- H/Si(100)-(2×1) (1 H per dimer atom, then H → Cl at 5.1 nm⁻²), recoil ejection of SiCl from the surface, SiCl group with 3 Si–Si bonds to the solid and its Si at 1.93 Å below the outermost atom, launched as a whole along the outward normal, 1.18 nm² surface cell, T = 0 K: r2SCAN (remark: this method missed its lab check on differences between elements' cohesive energies) frozen-fragment dissociation energy for loss of neutral SiCl 6.25 eV
- Si0.5Ge0.5(100)-(2×1), with one H on each dimer atom, then modified (H replaced by F: 1.6 per nm²), recoil ejection of F from the surface, PKA: outermost F with 1 F–Si bond to the surface, direction: outward normal, cell: 1.22 nm², temperature: 0 K: RPBE on r²SCAN geometries (remark: not checked against measurements) unrelaxed removal energy of neutral F (all atoms fixed) 5.61 eV